Q: What does r²SCAN give for ZrGe2O6 (C2/c)?
A: The formation energy is -2.40 eV per atom.